First-principles data

Formula & Space group & System & Functional & Remark & Substitution energy [eV] \\
\hline
orthorhombic platinum silicide & Pnma, orthorhombic & cadmium incorporated on the silicon sublattice, 1 in 16 & MACE-MPA-0 (machine-learned potential) & - & 0.9 \\
tetragonal aluminum nitride & P4_2/mnm, tetragonal & scandium incorporated on the aluminum sublattice, 1 in 32 & DFT-r2SCAN & - & 0.0 \\
rhombohedral GaSc3O6 & R-3, rhombohedral & hafnium incorporated on the scandium sublattice, 1 in 12 & DFT-r2SCAN & doubtful & 2.1 \\
MgCd5S2Te4 & P3m1 & P substituting for Te (site 3 of 4), 1 in 12 & BEEF-vdW & doubtful: it includes the strain energy of another functional's geometry & 1.4 \\
rhombohedral Zn3Cd4S4Se3 & R3m, rhombohedral & nitrogen incorporated on the sulfur sublattice (site 3 of 4), 1 in 12 & DFT-PBEsol & doubtful: it relaxed to a cell whose proportions differ from the given one's by over 8% & 3.3 \\
tetragonal dititanium carbide & I4_1/amd, tetragonal & lead incorporated on the titanium sublattice, 1 in 16 & DFT-r2SCAN & - & 3.6 \\
triclinic Zn5HgSe6 & P1, triclinic & copper incorporated on the zinc sublattice (site 1 of 5), 1 in 20 & r2SCAN+SOC & doubtful: it includes the strain energy of another functional's geometry & 1.7 \\
tetragonal CoRhMo2 & P4/mmm, tetragonal & niobium incorporated on the molybdenum sublattice, 1 in 16 & PET-OMat-S (machine-learned potential) & - & -0.3 \\
wurtzite-stannite Cu2MgSiSe4 & - & carbon incorporated on the silicon sublattice, 1 in 4 & DFT-HSE06 & - & 4.3 \\
CaV2O4 & Cmcm & Cd substituting for V, 1 in 12 & DFT-PBEsol & doubtful: the cells may be in different spin or electronic states, so their differences needn't come from the stated change & 3.6 \\
In2GaP2Sb & Imm2 & Pb substituting for Ga, 1 in 5 & DFT-PBEsol & doubtful: it relaxed to a cell whose proportions differ from the given one's by over 8% & 1.7 \\
triclinic SnTiSe4 & P-1, triclinic & hafnium incorporated on the tin sublattice, 1 in 4 & optB86b-vdW & doubtful: it includes the strain energy of another functional's geometry & -3.1 \\
cubic Pt6Mg2B & Fm-3m, cubic & calcium incorporated on the magnesium sublattice, 1 in 8 & DFT-HSE06 & - & -0.2 \\
tetragonal Al5Ni4Ti & P4/mmm, tetragonal & zinc incorporated on the nickel sublattice (site 2 of 2), 1 in 16 & DFT-HSE06 & doubtful: it includes the strain energy of another functional's geometry & 1.5 \\
WP2 & C2/m & Al substituting for W, 1 in 12 & rev-vdW-DF2 & doubtful: it includes the strain energy of another functional's geometry & 1.3 \\
CsCl-type RhIn & Pm-3m & Pb substituting for Rh, 1 in 16 & DFT-PBEsol & - & 3.3 \\
Mg7Sn & I4/mmm & Al substituting for Sn, 1 in 9 & optB88-vdW & doubtful: it includes the strain energy of another functional's geometry & 0.4 \\
In4AlSb5 & F222 & Si substituting for In (site 2 of 2), 1 in 12 & r2SCAN+D4 & doubtful & 1.7 \\
rhombohedral Fe3MoZr2 & R-3m, rhombohedral & niobium incorporated on the zirconium sublattice, 1 in 12 & DFT-PBEsol & doubtful: it relaxed to a cell whose proportions differ from the given one's by over 8% & 0.5 \\
trigonal TiSi2C3 & P3m1, trigonal & hafnium incorporated on the titanium sublattice, 1 in 9 & MACE-MPA-0 (machine-learned potential) & - & 0.5 \\
Y4PSe2S & P2/m & Br substituting for S, 1 in 4 & DFT-HSE06 & - & 2.5 \\
orthorhombic SnAg4Sr2Ge3 & C222, orthorhombic & lead incorporated on the silver sublattice (site 1 of 3), 1 in 12 & DFT-HSE06 & doubtful & -0.1 \\
orthorhombic LuSBr & Pmmn, orthorhombic & chlorine incorporated on the sulfur sublattice, 1 in 8 & r2SCAN+D3(BJ) & - & 1.2 \\
rock-salt niobium monocarbide & Fm-3m, cubic & ruthenium incorporated on the niobium sublattice, 1 in 16 & TM & doubtful: it includes the strain energy of another functional's geometry & 3.5 \\
rhombohedral AgNa2SbCl6 & R3, rhombohedral & magnesium incorporated on the silver sublattice, 1 in 4 & r2SCAN+rVV10 & doubtful: it includes the strain energy of another functional's geometry & -1.8 \\
La2BiO2 & I4/mmm & V substituting for La, 1 in 10 & DFT-PBEsol & - & 4.5 \\
orthorhombic SnPd2 & Pnma, orthorhombic & tungsten incorporated on the tin sublattice, 1 in 8 & PET-MAD-S 1.6 (machine-learned potential) & - & 2.6 \\
beta1-AlCu3 & Fm-3m, cubic & iridium incorporated on the aluminum sublattice, 1 in 8 & DFT (LDA) & doubtful: it includes the strain energy of another functional's geometry & 1.3 \\
hexagonal Zr5Si4 & P6_3/mcm, hexagonal & indium incorporated on the silicon sublattice (13-fold site), 1 in 16 & DFT-r2SCAN & - & 1.2 \\
monoclinic Al5InAs5Sb & Pm, monoclinic & silicon incorporated on the arsenic sublattice (site 2 of 5), 1 in 20 & DFT-r2SCAN & - & 2.0 \\
hexagonal AuAgCs2Te2 & P-6m2, hexagonal & barium incorporated on the cesium sublattice, 1 in 8 & DFT-HSE06 & doubtful: it includes the strain energy of another functional's geometry & -0.3 \\
Hf2NiCu3Al2 & P3m1 & Zr substituting for Hf (14-fold site), 1 in 8 & vdW-DF3-opt2 & - & -0.1 \\